Relaxed structures from a DFT study of S on C's site at the Si core of the Frank partial of vacancy type in SiC (P63mc)

They can include metastable forms and reference structures, such as a clean host or a free molecule. Learned potentials proposed many of the starting structures, and made any amorphous part.

The defect in the perfect supercell (C383SSi384, charge +2), relaxed in r2SCAN:
768
Lattice="15.992 -20.1532 0 15.992 20.1532 0 0 0 12.3107" pbc="T T T"
C 17.769 -15.737 0
Si 15.991 -15.103 -0.001
C 10.661 -13.226 0
C 15.992 -13.224 0
C 21.325 -13.222 -0.001
Si 14.213 -12.589 0
Si 19.548 -12.59 0
C 8.885 -10.701 0
C 14.215 -10.699 0
C 19.546 -10.699 0
Si 10.662 -10.076 0
Si 15.992 -10.073 0
Si 21.323 -10.075 0
C 10.663 -8.188 0
C 15.992 -8.187 0
C 21.322 -8.188 0
Si 7.113 -7.563 0
Si 12.44 -7.556 0
Si 17.769 -7.555 0
Si 23.098 -7.558 0
C 7.112 -5.666 -0.001
C 12.44 -5.663 0
C 17.769 -5.662 0
C 23.099 -5.663 0
Si 10.666 -5.04 0
Si 15.993 -5.038 0
Si 21.32 -5.039 0
Si 26.647 -5.044 0
C 5.337 -3.155 0.001
C 10.665 -3.151 0
C 15.993 -3.15 0
C 21.322 -3.151 0
C 26.651 -3.152 0
Si 8.893 -2.521 -0.001
Si 14.218 -2.519 0
Si 19.544 -2.519 0
Si 24.869 -2.521 0
C 8.891 -0.625 -0.001
C 14.217 -0.625 0
C 19.545 -0.625 0
C 24.872 -0.626 0.001
Si 10.671 -0.001 0
Si 15.994 -0.001 0
Si 21.319 -0.001 0.001
Si 26.639 0.001 -0.001
C 10.665 1.888 0
C 15.993 1.887 0
C 21.321 1.887 0.001
C 26.65 1.888 0
Si 12.444 2.519 0
Si 17.769 2.517 0
Si 23.095 2.519 0
C 7.111 4.417 0
C 12.44 4.413 0
C 17.769 4.412 0
C 23.099 4.413 0
C 28.429 4.417 0
Si 10.665 5.038 0
Si 15.993 5.034 0
Si 21.321 5.036 0
Si 26.647 5.042 0
C 10.662 6.925 0
C 15.992 6.924 0
C 21.323 6.925 0
Si 8.887 7.558 0
Si 14.215 7.552 0
Si 19.546 7.552 0
Si 24.874 7.558 0
C 14.214 9.448 0
C 19.547 9.448 0
C 8.884 9.452 0
Si 10.661 10.072 0
Si 15.992 10.064 -0.001
Si 21.325 10.069 -0.001
C 10.66 11.963 0
Si 12.435 12.587 0
C 12.437 14.488 0
Si 15.08 -17.616 1.539
C 15.103 -15.736 1.539
Si 13.32 -15.107 1.539
Si 18.661 -15.104 1.539
C 13.326 -13.225 1.539
C 18.658 -13.224 1.539
Si 11.547 -12.592 1.539
Si 16.881 -12.588 1.539
C 11.55 -10.7 1.539
C 16.881 -10.699 1.539
C 22.211 -10.7 1.539
Si 7.997 -10.08 1.539
Si 13.326 -10.074 1.539
Si 18.658 -10.073 1.539
C 7.998 -8.19 1.539
C 13.328 -8.188 1.539
C 18.657 -8.188 1.539
C 23.987 -8.189 1.539
Si 9.776 -7.559 1.539
Si 15.104 -7.555 1.539
Si 20.434 -7.556 1.539
Si 25.762 -7.561 1.539
C 9.776 -5.664 1.539
C 15.105 -5.662 1.539
C 20.434 -5.663 1.539
C 25.764 -5.664 1.539
Si 8.003 -5.043 1.539
Si 13.329 -5.039 1.539
Si 18.657 -5.038 1.539
Si 23.984 -5.041 1.539
C 2.688 -3.187 1.539
C 8.001 -3.152 1.539
C 13.329 -3.151 1.539
C 18.657 -3.151 1.539
C 23.986 -3.152 1.539
C 29.317 -3.149 1.539
Si 6.233 -2.525 1.539
Si 11.555 -2.52 1.539
Si 16.881 -2.519 1.539
Si 22.206 -2.52 1.539
Si 27.529 -2.522 1.539
S 0.891 -0.63 1.539
C 6.231 -0.625 1.539
C 11.553 -0.625 1.539
C 16.881 -0.625 1.539
C 22.209 -0.625 1.539
C 27.538 -0.625 1.539
Si 8.016 0.001 1.539
Si 13.332 -0.001 1.539
Si 18.656 -0.001 1.539
Si 23.98 -0.001 1.539
Si 29.294 0.012 1.539
Si 2.951 0.101 1.539
C 2.685 1.918 1.539
C 8.002 1.889 1.539
C 13.329 1.887 1.539
C 18.657 1.887 1.539
C 23.986 1.887 1.539
C 29.313 1.89 1.539
Si 9.783 2.521 1.539
Si 15.106 2.518 1.539
Si 20.432 2.518 1.539
Si 25.757 2.522 1.539
Si 4.483 2.556 1.539
C 4.45 4.43 1.539
C 9.775 4.414 1.539
C 15.104 4.412 1.539
C 20.434 4.413 1.539
C 25.764 4.414 1.539
Si 8.003 5.042 1.539
Si 13.329 5.035 1.539
Si 18.657 5.035 1.539
Si 23.984 5.038 1.539
C 7.997 6.928 1.539
C 13.327 6.924 1.539
C 18.658 6.924 1.539
C 23.988 6.926 1.539
Si 6.223 7.562 1.539
Si 11.551 7.555 1.539
Si 16.881 7.551 1.539
Si 22.21 7.555 1.539
C 11.549 9.45 1.539
C 16.881 9.448 1.539
C 22.212 9.45 1.539
Si 7.996 10.076 1.539
Si 13.325 10.067 1.539
Si 18.659 10.065 1.539
C 13.324 11.959 1.539
C 18.66 11.958 1.539
Si 15.099 12.574 1.539
Si 20.443 12.577 1.539
C 15.1 14.476 1.539
C 20.449 14.475 1.539
Si 13.32 15.101 1.539
Si 18.68 15.057 1.539
Si 16.881 17.326 1.539
C 15.982 -18.235 3.093
Si 17.78 -17.616 3.094
C 17.769 -15.737 3.078
Si 15.991 -15.103 3.079
C 10.661 -13.226 3.078
C 15.992 -13.224 3.078
C 21.325 -13.222 3.079
Si 14.213 -12.589 3.078
Si 19.548 -12.59 3.079
C 8.885 -10.701 3.078
C 14.215 -10.699 3.078
C 19.546 -10.699 3.078
Si 10.662 -10.076 3.078
Si 15.992 -10.073 3.078
Si 21.323 -10.075 3.078
C 10.663 -8.188 3.078
C 15.992 -8.187 3.078
C 21.322 -8.188 3.078
Si 7.112 -7.563 3.079
Si 12.44 -7.556 3.078
Si 17.769 -7.555 3.078
Si 23.098 -7.558 3.078
C 7.112 -5.666 3.079
C 12.44 -5.663 3.078
C 17.769 -5.662 3.078
C 23.099 -5.663 3.078
Si 5.341 -5.051 3.081
Si 10.666 -5.04 3.078
Si 15.993 -5.038 3.078
Si 21.32 -5.039 3.078
Si 26.647 -5.044 3.078
C 5.337 -3.155 3.077
C 10.665 -3.151 3.078
C 15.993 -3.15 3.078
C 21.322 -3.151 3.078
C 26.651 -3.152 3.078
Si 3.571 -2.538 3.086
Si 8.893 -2.521 3.079
Si 14.218 -2.519 3.078
Si 19.544 -2.519 3.078
Si 24.869 -2.521 3.078
C 3.587 -0.628 3.095
C 8.891 -0.625 3.079
C 14.217 -0.625 3.078
C 19.545 -0.625 3.078
C 24.872 -0.626 3.078
C 30.175 -0.628 3.094
Si 5.383 0.005 3.094
Si 10.671 -0.001 3.078
Si 15.994 -0.001 3.078
Si 21.319 -0.001 3.078
Si 26.639 0.001 3.079
C 5.341 1.891 3.08
C 10.665 1.888 3.078
C 15.993 1.887 3.078
C 21.321 1.887 3.078
C 26.65 1.888 3.078
Si 7.126 2.526 3.08
Si 12.444 2.519 3.078
Si 17.769 2.517 3.078
Si 23.095 2.519 3.078
Si 28.416 2.528 3.082
C 7.111 4.417 3.078
C 12.44 4.413 3.078
C 17.769 4.412 3.078
C 23.099 4.413 3.078
C 28.429 4.417 3.079
Si 5.34 5.05 3.082
Si 10.665 5.038 3.078
Si 15.993 5.034 3.078
Si 21.321 5.036 3.078
Si 26.647 5.042 3.078
C 10.662 6.925 3.078
C 15.992 6.924 3.078
C 21.323 6.925 3.078
Si 8.887 7.558 3.078
Si 14.215 7.552 3.078
Si 19.546 7.552 3.078
Si 24.874 7.558 3.078
C 14.214 9.448 3.078
C 19.547 9.448 3.078
C 8.884 9.452 3.078
Si 10.661 10.072 3.078
Si 15.992 10.064 3.079
Si 21.325 10.069 3.079
C 10.66 11.963 3.078
C 15.991 11.957 3.079
C 21.326 11.96 3.08
Si 12.435 12.587 3.078
Si 17.771 12.574 3.081
C 12.437 14.488 3.078
C 17.77 14.477 3.08
Si 15.981 15.057 3.095
C 15.98 16.966 3.096
Si 14.198 17.615 3.085
Si 31.841 0.1 3.317
Si 15.082 -17.596 4.645
C 15.099 -15.722 4.621
Si 13.317 -15.102 4.619
Si 18.662 -15.106 4.62
C 13.325 -13.221 4.617
C 18.658 -13.225 4.617
Si 11.546 -12.591 4.617
Si 16.881 -12.588 4.617
C 11.55 -10.699 4.617
C 16.881 -10.699 4.617
C 22.211 -10.7 4.617
Si 7.997 -10.079 4.617
Si 13.326 -10.074 4.617
Si 18.658 -10.073 4.617
C 7.998 -8.19 4.617
C 13.328 -8.188 4.617
C 18.657 -8.188 4.617
C 23.987 -8.189 4.617
Si 9.776 -7.559 4.617
Si 15.104 -7.555 4.617
Si 20.434 -7.556 4.617
Si 25.762 -7.561 4.617
C 9.776 -5.664 4.617
C 15.105 -5.662 4.617
C 20.434 -5.663 4.617
C 25.763 -5.664 4.617
Si 8.003 -5.043 4.618
Si 13.329 -5.039 4.617
Si 18.657 -5.038 4.617
Si 23.984 -5.041 4.617
C 8.001 -3.152 4.617
C 13.329 -3.151 4.617
C 18.657 -3.151 4.617
C 23.986 -3.152 4.617
C 29.315 -3.156 4.62
C 2.666 -3.149 4.616
Si 6.231 -2.525 4.621
Si 11.555 -2.52 4.617
Si 16.881 -2.519 4.617
Si 22.206 -2.52 4.617
Si 27.529 -2.525 4.619
C 0.889 -0.628 4.646
C 6.235 -0.628 4.627
C 11.553 -0.625 4.617
C 16.881 -0.625 4.617
C 22.208 -0.626 4.617
C 27.524 -0.628 4.622
Si 2.677 0.012 4.631
Si 8.015 0.001 4.621
Si 13.332 -0.001 4.617
Si 18.656 -0.001 4.617
Si 23.98 -0.001 4.617
Si 29.275 0.005 4.645
C 2.668 1.89 4.62
C 8.002 1.888 4.619
C 13.329 1.887 4.617
C 18.657 1.887 4.617
C 23.985 1.887 4.617
C 29.311 1.892 4.621
Si 4.455 2.528 4.621
Si 9.782 2.521 4.618
Si 15.106 2.518 4.617
Si 20.432 2.518 4.617
Si 25.756 2.522 4.618
C 4.444 4.416 4.616
C 9.775 4.414 4.617
C 15.104 4.412 4.617
C 20.434 4.413 4.617
C 25.764 4.414 4.617
Si 8.002 5.041 4.618
Si 13.329 5.035 4.617
Si 18.657 5.035 4.617
Si 23.984 5.038 4.617
C 7.997 6.927 4.617
C 13.327 6.924 4.617
C 18.658 6.924 4.617
C 23.988 6.926 4.617
Si 6.223 7.562 4.618
Si 11.551 7.555 4.617
Si 16.881 7.551 4.617
Si 22.21 7.555 4.617
C 11.549 9.45 4.617
C 16.881 9.448 4.617
C 22.212 9.45 4.617
Si 7.996 10.076 4.617
Si 13.325 10.068 4.617
Si 18.659 10.066 4.618
C 13.323 11.959 4.617
C 18.659 11.959 4.619
Si 15.099 12.575 4.622
Si 20.437 12.587 4.617
C 15.096 14.474 4.627
C 20.436 14.488 4.617
Si 13.318 15.102 4.62
Si 18.662 15.101 4.62
Si 16.882 17.614 4.63
C 15.989 -18.261 6.159
Si 17.77 -17.624 6.162
C 17.768 -15.736 6.156
Si 15.993 -15.1 6.16
C 10.66 -13.225 6.156
C 15.993 -13.221 6.157
C 21.323 -13.226 6.156
Si 14.213 -12.588 6.156
Si 19.548 -12.591 6.156
C 8.885 -10.701 6.156
C 14.215 -10.698 6.156
C 19.546 -10.7 6.155
Si 10.661 -10.076 6.156
Si 15.992 -10.072 6.156
Si 21.323 -10.075 6.156
C 10.663 -8.188 6.156
C 15.992 -8.187 6.155
C 21.322 -8.188 6.156
Si 7.111 -7.561 6.156
Si 12.44 -7.556 6.156
Si 17.769 -7.555 6.156
Si 23.098 -7.558 6.155
C 7.109 -5.664 6.155
C 12.44 -5.663 6.156
C 17.769 -5.662 6.156
C 23.098 -5.664 6.155
Si 5.336 -5.045 6.157
Si 10.666 -5.04 6.156
Si 15.993 -5.038 6.156
Si 21.32 -5.039 6.155
Si 26.646 -5.044 6.156
C 5.333 -3.152 6.155
C 10.665 -3.151 6.156
C 15.993 -3.15 6.156
C 21.321 -3.151 6.155
C 26.65 -3.153 6.157
Si 3.562 -2.523 6.16
Si 8.892 -2.521 6.157
Si 14.218 -2.519 6.156
Si 19.544 -2.519 6.155
Si 24.868 -2.521 6.156
C 3.557 -0.626 6.155
C 8.892 -0.626 6.158
C 14.217 -0.625 6.155
C 19.544 -0.625 6.155
C 24.868 -0.626 6.157
C 30.201 -0.626 6.16
Si 5.342 0.002 6.159
Si 10.671 -0.001 6.157
Si 15.994 -0.001 6.155
Si 21.318 -0.001 6.155
Si 26.634 0.001 6.161
Si 31.972 0.006 6.191
C 5.334 1.888 6.156
C 10.665 1.887 6.156
C 15.993 1.887 6.156
C 21.321 1.887 6.155
C 26.647 1.888 6.157
Si 7.117 2.522 6.157
Si 12.443 2.519 6.156
Si 17.769 2.517 6.156
Si 23.094 2.519 6.156
Si 28.415 2.528 6.161
C 7.109 4.414 6.155
C 12.44 4.413 6.156
C 17.769 4.412 6.156
C 23.099 4.413 6.155
C 28.427 4.418 6.157
Si 5.336 5.043 6.157
Si 10.665 5.037 6.156
Si 15.993 5.034 6.156
Si 21.32 5.036 6.156
Si 26.646 5.043 6.156
C 10.662 6.925 6.156
C 15.992 6.924 6.156
C 21.323 6.925 6.156
Si 8.887 7.558 6.156
Si 14.216 7.553 6.156
Si 19.546 7.553 6.156
Si 24.874 7.558 6.156
C 14.215 9.449 6.156
C 19.547 9.449 6.156
C 8.884 9.452 6.156
Si 10.66 10.072 6.156
Si 15.993 10.066 6.156
Si 21.324 10.071 6.156
C 10.659 11.963 6.156
C 15.993 11.958 6.157
C 21.324 11.963 6.156
Si 12.434 12.588 6.156
Si 17.77 12.585 6.156
C 12.434 14.486 6.157
C 17.768 14.487 6.156
Si 15.99 15.1 6.16
C 15.988 16.997 6.157
Si 14.207 17.627 6.16
Si 15.093 -17.62 7.695
C 15.101 -15.733 7.694
Si 13.321 -15.106 7.695
Si 18.661 -15.107 7.694
C 13.326 -13.223 7.695
C 18.658 -13.224 7.694
Si 11.547 -12.591 7.695
Si 16.882 -12.586 7.695
C 11.55 -10.699 7.694
C 16.881 -10.697 7.694
C 22.211 -10.701 7.694
Si 7.997 -10.079 7.694
Si 13.326 -10.073 7.695
Si 18.658 -10.073 7.694
C 7.997 -8.189 7.694
C 13.328 -8.187 7.695
C 18.657 -8.187 7.695
C 23.987 -8.189 7.694
Si 9.775 -7.558 7.694
Si 15.104 -7.555 7.695
Si 20.434 -7.556 7.694
Si 25.761 -7.561 7.694
C 9.775 -5.663 7.694
C 15.105 -5.662 7.694
C 20.434 -5.663 7.694
C 25.762 -5.665 7.694
Si 8.001 -5.042 7.694
Si 13.329 -5.039 7.694
Si 18.657 -5.038 7.694
Si 23.983 -5.041 7.694
C 2.666 -3.152 7.694
C 7.999 -3.151 7.694
C 13.329 -3.151 7.694
C 18.657 -3.15 7.695
C 23.985 -3.152 7.694
C 29.314 -3.154 7.694
Si 6.227 -2.522 7.694
Si 11.555 -2.52 7.694
Si 16.881 -2.519 7.694
Si 22.206 -2.52 7.694
Si 27.533 -2.523 7.694
C 0.894 -0.63 7.694
C 6.223 -0.626 7.694
C 11.555 -0.625 7.694
C 16.881 -0.625 7.694
C 22.206 -0.626 7.694
C 27.534 -0.626 7.695
Si 2.673 0.003 7.694
Si 8.006 0 7.694
Si 13.332 -0.001 7.694
Si 18.656 -0.001 7.695
Si 23.977 -0.001 7.695
Si 29.301 0.003 7.695
C 2.666 1.888 7.694
C 7.999 1.887 7.694
C 13.329 1.887 7.694
C 18.657 1.887 7.695
C 23.983 1.887 7.695
C 29.314 1.891 7.695
Si 4.449 2.525 7.694
Si 9.78 2.52 7.694
Si 15.106 2.518 7.694
Si 20.432 2.518 7.695
Si 25.754 2.523 7.695
C 4.443 4.415 7.694
C 9.774 4.413 7.694
C 15.105 4.412 7.694
C 20.434 4.412 7.695
C 25.762 4.415 7.695
Si 8.001 5.04 7.694
Si 13.329 5.035 7.694
Si 18.657 5.034 7.694
Si 23.983 5.039 7.695
C 7.997 6.926 7.694
C 13.327 6.925 7.694
C 18.658 6.924 7.694
C 23.988 6.926 7.695
Si 6.222 7.56 7.694
Si 11.551 7.555 7.694
Si 16.881 7.551 7.694
Si 22.21 7.555 7.695
C 16.882 9.448 7.694
C 11.549 9.45 7.694
C 22.212 9.451 7.694
Si 7.996 10.076 7.694
Si 13.326 10.069 7.694
Si 18.659 10.069 7.694
C 13.325 11.961 7.694
C 18.659 11.962 7.694
Si 15.101 12.584 7.694
Si 20.437 12.589 7.694
C 15.101 14.485 7.694
C 20.435 14.488 7.694
Si 13.321 15.105 7.694
Si 18.661 15.106 7.694
Si 16.882 17.623 7.694
C 15.989 -18.261 9.23
Si 17.77 -17.624 9.227
C 17.768 -15.736 9.233
Si 15.993 -15.1 9.229
C 10.66 -13.225 9.233
C 15.993 -13.221 9.232
C 21.323 -13.226 9.233
Si 14.213 -12.588 9.233
Si 19.548 -12.591 9.233
C 8.885 -10.701 9.233
C 14.215 -10.698 9.233
C 19.546 -10.7 9.233
Si 10.661 -10.076 9.233
Si 15.992 -10.072 9.233
Si 21.323 -10.075 9.233
C 10.663 -8.188 9.233
C 15.992 -8.187 9.233
C 21.322 -8.188 9.233
Si 7.111 -7.561 9.233
Si 12.44 -7.556 9.233
Si 17.769 -7.555 9.233
Si 23.098 -7.558 9.233
C 7.109 -5.664 9.233
C 12.44 -5.663 9.233
C 17.769 -5.662 9.233
C 23.098 -5.664 9.233
Si 5.336 -5.045 9.232
Si 10.666 -5.04 9.233
Si 15.993 -5.038 9.233
Si 21.32 -5.039 9.233
Si 26.646 -5.044 9.232
C 5.333 -3.152 9.233
C 10.665 -3.151 9.233
C 15.993 -3.15 9.233
C 21.321 -3.151 9.233
C 26.649 -3.153 9.232
Si 3.562 -2.523 9.229
Si 8.892 -2.521 9.232
Si 14.218 -2.519 9.233
Si 19.544 -2.519 9.233
Si 24.868 -2.521 9.233
C 3.557 -0.626 9.233
C 8.892 -0.626 9.23
C 14.217 -0.625 9.233
C 19.544 -0.625 9.234
C 24.868 -0.626 9.232
C 30.201 -0.626 9.229
Si 5.342 0.002 9.229
Si 10.671 -0.001 9.232
Si 15.994 -0.001 9.233
Si 21.318 -0.001 9.234
Si 26.634 0.001 9.228
Si 31.972 0.006 9.197
C 5.334 1.888 9.232
C 10.665 1.887 9.232
C 15.993 1.887 9.233
C 21.321 1.887 9.234
C 26.647 1.888 9.232
Si 7.117 2.522 9.232
Si 12.443 2.519 9.233
Si 17.769 2.517 9.233
Si 23.094 2.519 9.233
Si 28.415 2.528 9.228
C 7.109 4.414 9.233
C 12.44 4.413 9.233
C 17.769 4.412 9.233
C 23.099 4.413 9.233
C 28.427 4.418 9.232
Si 5.336 5.043 9.232
Si 10.665 5.037 9.233
Si 15.993 5.034 9.233
Si 21.32 5.036 9.233
Si 26.646 5.043 9.233
C 10.662 6.925 9.233
C 15.992 6.924 9.233
C 21.323 6.925 9.233
Si 8.887 7.558 9.233
Si 14.216 7.553 9.233
Si 19.546 7.553 9.233
Si 24.874 7.558 9.233
C 14.215 9.449 9.233
C 19.547 9.449 9.233
C 8.884 9.452 9.233
Si 10.66 10.072 9.233
Si 15.993 10.066 9.232
Si 21.324 10.071 9.233
C 10.659 11.963 9.233
C 15.993 11.958 9.231
C 21.324 11.963 9.233
Si 12.434 12.588 9.232
Si 17.77 12.585 9.232
C 12.434 14.486 9.232
C 17.768 14.487 9.233
Si 15.99 15.1 9.228
C 15.988 16.997 9.232
Si 14.207 17.627 9.229
Si 15.082 -17.596 10.744
C 0.889 -0.628 10.742
Si 29.275 0.005 10.743
C 15.099 -15.722 10.767
Si 13.317 -15.102 10.77
Si 18.662 -15.106 10.769
C 13.325 -13.221 10.772
C 18.658 -13.225 10.772
Si 11.546 -12.591 10.772
Si 16.881 -12.588 10.771
C 11.55 -10.699 10.772
C 16.881 -10.699 10.772
C 22.211 -10.7 10.772
Si 7.997 -10.079 10.772
Si 13.326 -10.074 10.772
Si 18.658 -10.073 10.772
C 7.998 -8.19 10.771
C 13.328 -8.188 10.772
C 18.657 -8.188 10.772
C 23.987 -8.189 10.772
Si 9.776 -7.559 10.772
Si 15.104 -7.555 10.772
Si 20.434 -7.556 10.772
Si 25.762 -7.561 10.772
C 9.776 -5.664 10.772
C 15.105 -5.662 10.772
C 20.434 -5.663 10.772
C 25.763 -5.664 10.772
Si 8.003 -5.043 10.771
Si 13.329 -5.039 10.772
Si 18.657 -5.038 10.772
Si 23.984 -5.041 10.772
C 8.001 -3.152 10.772
C 13.329 -3.151 10.772
C 18.657 -3.151 10.772
C 23.986 -3.152 10.772
C 29.315 -3.156 10.769
C 2.666 -3.148 10.773
Si 6.231 -2.525 10.768
Si 11.555 -2.52 10.772
Si 16.881 -2.519 10.772
Si 22.206 -2.52 10.772
Si 27.529 -2.525 10.769
C 6.235 -0.628 10.762
C 11.553 -0.625 10.771
C 16.881 -0.625 10.772
C 22.208 -0.626 10.773
C 27.524 -0.628 10.767
Si 2.677 0.012 10.758
Si 8.015 0.001 10.767
Si 13.332 -0.001 10.772
Si 18.656 -0.001 10.772
Si 23.98 -0.001 10.772
C 2.668 1.89 10.769
C 8.002 1.888 10.77
C 13.329 1.887 10.772
C 18.657 1.887 10.772
C 23.985 1.887 10.772
C 29.312 1.892 10.768
Si 4.455 2.528 10.768
Si 9.782 2.521 10.771
Si 15.106 2.518 10.772
Si 20.432 2.518 10.772
Si 25.756 2.522 10.771
C 4.444 4.416 10.772
C 9.775 4.414 10.772
C 15.104 4.412 10.772
C 20.434 4.413 10.772
C 25.764 4.414 10.772
Si 8.002 5.041 10.77
Si 13.329 5.035 10.772
Si 18.657 5.035 10.772
Si 23.984 5.039 10.772
C 7.997 6.927 10.772
C 13.327 6.924 10.772
C 18.658 6.924 10.772
C 23.988 6.926 10.772
Si 6.223 7.562 10.771
Si 11.551 7.555 10.772
Si 16.881 7.551 10.772
Si 22.21 7.555 10.772
C 11.549 9.45 10.772
C 16.881 9.448 10.771
C 22.212 9.45 10.771
Si 7.996 10.076 10.772
Si 13.325 10.068 10.772
Si 18.659 10.066 10.771
C 13.323 11.959 10.771
C 18.659 11.959 10.77
Si 15.099 12.576 10.767
Si 20.437 12.587 10.771
C 15.096 14.474 10.761
C 20.436 14.488 10.772
Si 13.318 15.101 10.768
Si 18.662 15.101 10.769
Si 16.882 17.614 10.758
Si 31.841 0.101 12.071
C 15.983 -18.235 12.296
Si 17.78 -17.616 12.294
Si 5.341 -5.051 12.308
Si 3.571 -2.538 12.302
C 3.587 -0.628 12.293
C 30.175 -0.628 12.295
Si 5.383 0.005 12.294
C 5.341 1.891 12.309
Si 7.126 2.526 12.308
Si 28.416 2.528 12.307
Si 5.34 5.05 12.306
C 15.991 11.958 12.309
C 21.326 11.96 12.309
Si 17.771 12.574 12.308
C 17.77 14.477 12.309
Si 15.981 15.057 12.294
C 15.98 16.966 12.292
Si 14.198 17.615 12.304
